- ZrPtGe (F4̄3m, cubic): PBE average electron effective mass 1.09 m_0
- ScInAlN₃ (P3m1, trigonal): r2SCAN+rVV10 average electron effective mass 0.57 m_0
- rhombohedral NaN₃, pressurized to 2.5 GPa: mBJ average electron effective mass 1.76 m_0
- ScInN2 (R3m), at 2.5 GPa: r2SCAN+rVV10 average electron effective mass 0.22 m_0
- A-type Y2O3 (P-3m1): PBEsol average electron effective mass 0.78 m_0
- Sc₂GaN₃ (Immm, orthorhombic): PBE average electron effective mass 0.39 m_0
- ordered AlAs₀.₅Sb₀.₅ (P4̄m2, tetragonal), pressurized to 4 GPa: LDA average electron effective mass 0.16 m_0
- GaAl₂P₂As (P3m1, trigonal), (0001) plane strained biaxially by +3%, remaining dimensions unchanged: PBEsol+D3(BJ) average electron effective mass 0.13 m_0